DFT results

formula & method & remark & result \\
\hline
InGaN (18.75% In)/AlGaN (50% Al), (0001) orientation, at the in-plane lattice constant of In0.1875Al0.8125N & HSE06+SOC & this method failed a lab check: barrier for holes & valence band lineup (In0.1875Ga0.8125N measured from Al0.5Ga0.5N) 0.506 eV \\
LaScO3/La0.5Y0.5Al0.5Lu0.5O3 on La0.5Y0.5Al0.5Lu0.5O3(001) & a dielectric-dependent hybrid+SOC & - & valence band lineup (LaScO3 measured from La0.5Y0.5Al0.5Lu0.5O3) 0.072 eV \\
InAlAs (6.25% In)/InPSb (31.25% Sb), (001) orientation, at the in-plane lattice constant of InP & HSE06+SOC & the electron barrier from the first layer into the second and hole barrier from the first layer into the second missed their lab checks & valence band lineup (In0.0625Al0.9375As measured from InP0.6875Sb0.3125) -0.613 eV; calculated band gap of InP0.6875Sb0.3125 0.658 eV \\
InAlN (37.5% In)/InAlN (25% In), (0001) orientation, at the in-plane lattice constant of In0.375Al0.625N & HSE06+SOC & this method failed a lab check: barrier for holes & valence band lineup (In0.375Al0.625N measured from In0.25Al0.75N) 0.102 eV \\